DFT results

N_O near the a-HfO2/a-InGaZn4O7 interface (0.5 Å deep in a-InGaZn4O7, measured from interface 1) was studied in TASK (remark: one site in one model; shallow levels aren't counted; its depth differs with its charge), where its stable defect charge at EF − EV = 0, with EV that of a-InGaZn4O7 equals 2 e and its defect charge state with the Fermi level at the conduction band edge of amorphous InGaZn4O7 equals -1 e. Within DFT (r2SCAN), near-interfacial V_O defect with one N atom added, a-Al2O3 on a-InGaZn4O7 (6.4 Å deep in a-InGaZn4O7, measured from interface 1) (remark: one site in one model; shallow levels aren't counted; includes a wider rearrangement of the stack) is found to have a stable defect charge at EF − EV = 0, with EV that of a-InGaZn4O7 of 3 e and a defect charge state with the Fermi level at the conduction band edge of amorphous InGaZn4O7 of -1 e.